Calculated properties

Sn3Si2Ge (Imm2), -1.5% biaxial strain in the (001) plane; GFN1-xTB (tight binding) (remark: without LO-TO splitting); top optical phonon 400 cm-1
aluminum niobate (AlNbO4) (I-4m2, No. 119), initially of Imm2 symmetry; r2SCAN (remark: without LO-TO splitting); top optical phonon 707 cm-1
Ca4AgAs (P2/m); r2SCAN+D3(BJ) (remark: without LO-TO splitting); top optical phonon 200 cm-1
Na2Bi2O2SSe (P4mm), -1.5% uniaxial strain along [001]; r2SCAN+D4 (remark: without LO-TO splitting); top optical phonon 452 cm-1